Simulation summary

- CsP3 in I4/mcm: GGA-PBEsol volume 35 Å³ per atom
- Sr4Ir4AlGaSi2 in I4mm: DFT-LDA density of states within about 0.4 eV of the Fermi level 0.479 states/eV per atom, energy of mixing from Sr2Ir2GaSi and Sr2Ir2AlSi in the P4mm structure -0.479 meV/atom
- InSn in P4/mmm, No. 123, at 1 GPa: optB88-vdW volume 29 Å³ per atom
- CoNiIn2 in P4/mmm: GGA-PBEsol energy of formation 0.0 eV per atom